Compound, Functional, Remark, Relative energy of the lower-edge step site (terrace = 0) [eV]
a single Ni adatom at a B step (with a triangular microfacet) of Ag(111), RPBE, -, -0.563
"single Ni atom adsorbed at an A-type, square-microfaceted step of Pd(111)", GGA-PBEsol, -, -0.926
a single Cu adatom at a close-packed step of Pt(100), RPBE, -, -0.077
a single Mg adatom at a close-packed step of Rh(100), GGA-PBEsol, -, -0.432
single Al adatom at a close-packed step of fcc Co(100), RPBE, -, -0.491
Cr monomer at a close-packed step on Au(100), r²SCAN+rVV10, -, -0.302
"single Sb atom adsorbed at an A-type, square-microfaceted step of Zn(0001)", r²SCAN+rVV10, -, -1.143
lone Bi adatom on stepped Cu(111) at the B step (triangular microfacet), RPBE, -, -0.526
a single Ru adatom at a B step (with a triangular microfacet) of Hf(0001), RPBE, "the adatom is metastable, as it's lower once it enters or rearranges the surface", -0.747
"single Ag atom adsorbed at an A-type, square-microfaceted step of Al(111)", r²SCAN+rVV10, -, -0.779
Mg monomer at a close-packed step on Ir(100), RPBE, -, -0.280
"one adsorbed Mg atom at an A-type step (square, {100}-like step face) on Mg(0001)", RPBE, -, -0.684
a single Cu adatom at a B step (with a triangular microfacet) of Os(0001), r²SCAN+rVV10, -, -0.508
"single Zr atom adsorbed at an A-type, square-microfaceted step of Re(0001)", r²SCAN+rVV10, -, -1.156
In monomer at a close-packed step on Ni(100), r²SCAN+rVV10, -, -0.370